AlScN2 [P4/mmm] was studied in r²SCAN, where its calculated band gap equals 1.2 eV.

Within rev-vdW-DF2, MoO3-II [P21/m] is found to have a calculated band gap of 1.8 eV. As measured, MoO3 (Pnma) has a band gap of 2.9 eV (direct).